Computed values

At the MACE-MPA-0 (machine-learned potential) level, the point defect V_Pb^0 (site 3 of 4) in Pb7SnSe8 (space group P-1) (32-atom cell, from the pure elements) shows a defect formation energy of 1.40 eV.
At the rev-vdW-DF2 level, the point defect Sn_S^0 (next to 3 Pb and 2 Sn) in Pb3SnS4 (space group Amm2) (24-atom cell, from the pure elements) (remark: doubtful) shows a defect formation energy of 2.83 eV.
According to r²SCAN, a neutral Ga vacancy (next to 2 N) in Ga2NAs (space group Cm) (32-atom cell, from the pure elements) has a defect formation energy of 1.54 eV.
According to PET-OMat-S (machine-learned potential), a neutral Si vacancy (5-fold site) in Ca2ScPt4Si3 (space group C222) (30-atom cell, from the pure elements) has a defect formation energy of 1.90 eV.